DFT results

Formula & Space group & Case & Theory & Remark & Result \\
\hline
Mo(110), with half a layer of O in threefold hollows (2×1) & - & N atom (bonded to C and N, and to Mo of the surface) of intact adsorbed 1,2,4-triazole, coverage 0.89 per nm² & r2SCAN ΔSCF on r2SCAN+rVV10 geometries & not checked against measurements & core-level N 1s binding-energy shift (relative to N bonded to C and N in gaseous triazole, after adding the adsorbate-free surface's work function) -0.40 eV; initial-state part of the N 1s shift (relative to N bonded to C and N in gaseous triazole, after adding the adsorbate-free surface's work function) 2.45 eV; final-state (screening) part of the N 1s shift (relative to N bonded to C and N in gaseous triazole, after adding the adsorbate-free surface's work function) -2.85 eV \\
AlAs & F$\bar{4}$3m, #216 & ISF lying in the (111) plane, under 2% tensile biaxial strain in the plane & LDA on r2SCAN geometries & - & electron potential-energy step across the fault, towards the cation face 0.062 eV \\